First-principles data

Compound & Space group & Method & Remark & Result \\
\hline
RhRuLa₂Ge₂ & P4̄m2 & revTPSS & - & formation enthalpy -0.9 eV/atom \\
Zn₂Mg₃O₅ & C2/m & PET-OMat-S (machine-learned potential) & - & lowest optical phonon frequency at Γ (imaginary shown as negative) 128.5 1/cm; lattice thermal conductivity at 300 K, averaged over x, y and z 7.333 W m⁻¹ K⁻¹; average lattice thermal conductivity of the isotopically pure crystal at 300 K 7.443 W m⁻¹ K⁻¹ \\
Zn₃Au₂Cu & P4/mmm & GGA-PBEsol & - & formation enthalpy -0.2 eV/atom \\
AlAuTe₂ & I4̄2d & PET-MAD-S 1.6+D3(BJ) (machine-learned potential) & without LO-TO splitting & highest-frequency Γ mode without LO–TO splitting 316 1/cm \\